Calculated properties

At the DFT (PBEsol) level, the (010) surface of LaY2RhPd2Sn3 (space group Amm2) (12.9 Å film) shows a surface energy σ of 1.4 J/m2.
At the r2SCAN meta-GGA level, the (0001) surface of FeCo2Ni2 (space group R-3m) (10.1 Å film) shows a surface energy σ of 2.6 J/m2.
At the r2SCAN meta-GGA level, the (001) surface of TiNi4P2 (space group P42/mnm) (8.8 Å film) shows a surface energy σ of 2.1 J/m2.
According to r2SCAN meta-GGA, B₃P₂As(112̄0) surface (space group #156) (8.1 Å film) has a surface energy σ of 1.9 J/m2.
According to mBEEF, the (001) surface of Pt8In (space group I4/mmm) (3.9 Å film) (remark: doubtful: it includes the strain energy of another functional's geometry) has a surface energy σ of 1.8 J/m2.
At the optPBE-vdW level, LaAg₂Zn(112̄0) surface (space group #166) (4.6 Å film) (remark: doubtful: it includes the strain energy of another functional's geometry) shows a surface energy σ of 0.9 J/m2.
According to HSEsol, Sr₂PtNiO₆(112̄0) surface (space group #148) (5.6 Å film) (remark: doubtful: it includes the strain energy of another functional's geometry) has a surface energy σ of 1.0 J/m2.
At the PET-OMat-S (machine-learned potential) level, MnCu₄In(101̄0) surface (space group #186) (12.7 Å film) shows a surface energy σ of 1.2 J/m2.
According to SevenNet-l3i5 (machine-learned potential), V₅Ir₄Pt(110) surface (space group #123) (7.7 Å film) has a surface energy σ of 2.5 J/m2.
According to HISS, HfTiTaPd(110) surface (space group #99) (11.4 Å film) (remark: doubtful: it includes the strain energy of another functional's geometry) has a surface energy σ of 2.2 J/m2.
According to r2SCAN meta-GGA, Au₂CuSn₃(010) surface (space group #63) (11.2 Å film) has a surface energy σ of 0.7 J/m2.
At the r2SCAN meta-GGA level, RhAsP(100) surface (space group #4) (16.2 Å film) shows a surface energy σ of 1.1 J/m2.
At the HSE06 hybrid DFT level, TiNbCN(110) surface (space group #109) (6.1 Å film) (remark: doubtful: it includes the strain energy of another functional's geometry) shows a surface energy σ of 3.2 J/m2.
At the r2SCAN+SOC level, AuCu₂Zn(110) surface (space group #47) (8.7 Å film) (remark: doubtful: it includes the strain energy of another functional's geometry) shows a surface energy σ of 1.1 J/m2.
According to r2SCAN+rVV10, CoNiSi(110) surface (space group #62) (8.8 Å film) has a surface energy σ of 2.5 J/m2.
At the DFT (PBEsol) level, Zr₃AuC(110) surface (space group #63) (9.7 Å film) shows a surface energy σ of 2.2 J/m2.
At the DFT (PBEsol) level, the (110) surface of Ta2WMo (space group P4mm) (4.5 Å film) shows a surface energy σ of 3.1 J/m2.
According to DFT (PBEsol), the (110) face of Cs₂RuCl₆ (caesium hexachlororuthenate(IV)) (space group #225) (7.2 Å film) has a surface energy σ of 0.1 J/m2.
At the DFT (PBEsol) level, Ba₃Sc₂Bi₄(010) surface (space group #12) (7.4 Å film) shows a surface energy σ of 0.7 J/m2.
At the r2SCAN meta-GGA level, SrRu₂GeAs(100) surface (space group #107) (6.3 Å film) shows a surface energy σ of 1.6 J/m2.
At the r2SCAN meta-GGA level, MgZn₂SSe₂(100) surface (space group #44) (9.9 Å film) shows a surface energy σ of 0.5 J/m2.
At the r2SCAN meta-GGA level, Sr₅MgIn₄(110) surface (space group #123) (8.6 Å film) shows a surface energy σ of 0.6 J/m2.
At the r2SCAN meta-GGA level, Al₆P₅Sb(100) surface (space group #5) (17.7 Å film) shows a surface energy σ of 1.0 J/m2.
At the DFT (PBEsol) level, Ir₂PdNi(112̄0) surface (space group #166) (4.0 Å film) shows a surface energy σ of 2.8 J/m2.